crystal  space group  system  functional  mean outward NN displacement Δr around the defect [angstrom]  largest displacement of a host atom [angstrom]
Zr₅Ru₆Al  Immm  neutral Zr-site vacancy (site 1 of 3), 24-site supercell  r2SCAN  0.025  0.145
Zn₆S₅Se  C2  neutral S-site vacancy (site 2 of 3), 36-site supercell  HSE06  -0.225  0.504
NbPd₆Zn  P4/mmm  neutral Zn-site vacancy, 32-site supercell  r2SCAN  0.007  0.058
Ta₅WC₆  C2/m  neutral Ta-site vacancy (site 2 of 3), 36-site supercell  r2SCAN  0.015  0.175
BaZnGa  Pnma  neutral Ga antisite on the Zn site, 24-site supercell  r2SCAN  -0.031  0.096
Ru5Rh  C2/m  neutral Ru vacancy (site 3 of 5), 36-atom cell  r2SCAN  -0.017  0.052
Mg₅Ni₃O₈  R3̄m  neutral Mg-site vacancy (site 2 of 3), 32-site supercell  r2SCAN  0.098  0.117
MgZr5In6  P-1  neutral Zr vacancy (next to 8 In, 1 Mg and 3 Zr), 24-atom cell  r2SCAN  -0.047  0.280
TaNb₂Rh₃  P4/mmm  neutral Ta-site vacancy, 24-site supercell  r2SCAN  -0.084  0.156
SnGeSi10  P3m1  neutral Ge vacancy, 48-atom cell  r2SCAN  -0.610  2.063
MgHgSeTe  Pmm2  neutral Hg-site vacancy, 32-site supercell  r2SCAN  -0.214  0.368
K₃TaNb₂O₉  Pm  neutral Nb-site vacancy (site 1 of 2), 30-site supercell  r2SCAN  0.103  0.200
MoRuRhCo  Pm  neutral Mo-site vacancy (site 2 of 2), 32-site supercell  r2SCAN  -0.039  0.089
K₂YSbTe₄  P2/m  neutral Sb antisite on the Y site, 32-site supercell  r2SCAN  -0.010  0.030
HfTi₃C₂Si₂  Pm  neutral C-site vacancy (next to 1 Hf and 5 Ti), 32-site supercell  r2SCAN  0.056  0.267
W₃MoSSe₇  Cm  neutral W-site vacancy (next to 6 Se), 24-site supercell  r2SCAN+D3(BJ)  0.009  0.490
In₂Al₂PAs₃  P3m1  neutral P antisite on the In site (site 2 of 2), 32-site supercell  HSE06  -0.046  0.148
Y2Pt4Al3Ge  P-4m2  neutral Al vacancy (4-fold site), 30-atom cell  r2SCAN  -0.056  0.104
TiPt4Ni3Si8  Pm  neutral Ti-on-Ni antisite (site 2 of 3), 32-atom cell  r2SCAN  0.055  0.166
Sc₃Rh₂Ag  P4/mmm  neutral Rh-site vacancy, 24-site supercell  r2SCAN  -0.006  0.044
Zr₄PdAu  P4/mmm  neutral Au antisite on the Zr site (14-fold site), 24-site supercell  r2SCAN  -0.007  0.206
SrAgIn2  Cmcm  neutral Ag-on-In antisite, 32-atom cell  r2SCAN  -0.036  0.079
Mn4C  Pm-3m  neutral Mn vacancy (14-fold site), 40-atom cell  r2SCAN  -0.134  0.152
Pd₃Bi  Pmma  neutral Pd-site vacancy (site 3 of 4), 32-site supercell  r2SCAN  -0.029  0.087